Calculated properties

| Compound | Space group | Functional | Calculated smallest direct gap [eV] |
|---|---|---|---|
| Al2Mg3O6 | R3m, #160 | evGW0@r²SCAN | 6.403 |